{"compound": "Au6Zn2In", "space_group": "C2/m", "method": "DFT (r2SCAN)", "formation energy [eV per atom]": -0.11}
{"compound": "CuNiSbS₄", "space_group": "Imma, no. 74", "method": "DFT (r2SCAN)", "formation energy [eV per atom]": -0.35}
{"compound": "La₂NiCu₃Ge₄", "space_group": "P-4m2, no. 115", "method": "DFT (r2SCAN)", "formation energy [eV per atom]": -0.58}
{"compound": "PaPuSe₄", "space_group": "P4/mmm, no. 123", "method": "r²SCAN+rVV10", "formation energy [eV per atom]": -1.67}
{"compound": "C₆H₆MnN₄S₂", "space_group": "P2₁/c, no. 14", "method": "r²SCAN+rVV10", "formation energy [eV per atom]": -0.05}
{"compound": "TlCeZnTe3", "space_group": "Cmcm", "method": "r²SCAN+rVV10", "formation energy [eV per atom]": -0.98}
{"compound": "NaGaOSe", "space_group": "Pmc2₁, no. 26", "method": "DFT (r2SCAN)", "formation energy [eV per atom]": -1.54}
{"compound": "TiVBr₆", "space_group": "P-31m, no. 162", "method": "r²SCAN+U+rVV10", "formation energy [eV per atom]": -1.22}
{"compound": "La₃ScGa₂", "space_group": "Ibam, no. 72", "method": "DFT (r2SCAN)", "formation energy [eV per atom]": -0.47}
{"compound": "ZnAu₂I₄", "space_group": "I-42m, no. 121", "method": "r²SCAN+rVV10", "formation energy [eV per atom]": -0.20}
{"compound": "Na4In3SbSe8", "space_group": "R-3m", "method": "r²SCAN+rVV10", "formation energy [eV per atom]": -0.94}
{"compound": "Ti₆MnCu", "space_group": "I4/mmm, no. 139", "method": "DFT (r2SCAN)", "formation energy [eV per atom]": -0.01}
{"compound": "AgCu₂TaS₄", "space_group": "I-42m, no. 121", "method": "DFT (r2SCAN)", "formation energy [eV per atom]": -0.62}
{"compound": "CaLaMg6", "space_group": "Amm2", "method": "DFT (r2SCAN)", "formation energy [eV per atom]": -0.06}
{"compound": "RbPuO3", "space_group": "Pm-3m", "method": "r²SCAN+U", "formation energy [eV per atom]": -2.75}
{"compound": "Li₄InSbO₆", "space_group": "C2, no. 5", "method": "DFT (r2SCAN)", "formation energy [eV per atom]": -2.00}
{"compound": "Ti₂AuZn", "space_group": "P4/mmm, no. 123", "method": "DFT (r2SCAN)", "formation energy [eV per atom]": -0.38}
{"compound": "MgCu₂Zn₄", "space_group": "I4/mmm, no. 139", "method": "DFT (r2SCAN)", "formation energy [eV per atom]": -0.07}
{"compound": "ZnCr(BO₃)₂", "space_group": "R-3, no. 148", "method": "r²SCAN+U", "formation energy [eV per atom]": -2.26}
{"compound": "Sr₂ScPaS₆", "space_group": "P2₁/c, no. 14", "method": "r²SCAN+rVV10", "formation energy [eV per atom]": -2.21}
{"compound": "Ba₃OSeS", "space_group": "P2₁/m, no. 11", "method": "r²SCAN+rVV10", "formation energy [eV per atom]": -2.45}
{"compound": "C₁₂H₁₄N₂O₂S₂", "space_group": "P-1, no. 2", "method": "r²SCAN+rVV10", "formation energy [eV per atom]": -0.17}
{"compound": "YAgAu₄Al₂", "space_group": "R-3m, no. 166", "method": "DFT (r2SCAN)", "formation energy [eV per atom]": -0.49}
{"compound": "Sc2Pd5Pt", "space_group": "Pbam", "method": "DFT (r2SCAN)", "formation energy [eV per atom]": -0.91}
{"compound": "CrF₃·2H₂O", "space_group": "P2₁/c, no. 14", "method": "r²SCAN+U+rVV10", "formation energy [eV per atom]": -1.90}
{"compound": "CsAgHBr₃", "space_group": "C2/m, no. 12", "method": "r²SCAN+rVV10", "formation energy [eV per atom]": -0.86}
{"compound": "PbPtPuO6", "space_group": "P-31c", "method": "DFT (r2SCAN)", "formation energy [eV per atom]": -1.58}
{"compound": "AgAlSe₂ (silver aluminum selenide)", "space_group": "R-3m, no. 166", "method": "DFT (r2SCAN)", "formation energy [eV per atom]": -0.64}
{"compound": "HfZrPd₂", "space_group": "Pmc2₁, no. 26", "method": "DFT (r2SCAN)", "formation energy [eV per atom]": -0.67}
{"compound": "Sr2UPuN4", "space_group": "P2/m", "method": "DFT (r2SCAN)", "formation energy [eV per atom]": -1.42}
{"compound": "Nb14MoPd", "space_group": "P4/mmm", "method": "DFT (r2SCAN)", "formation energy [eV per atom]": -0.07}
{"compound": "C₂₀H₃₆Cl₂CuN₁₂O₈", "space_group": "P-1, no. 2", "method": "r²SCAN+rVV10", "formation energy [eV per atom]": -0.15}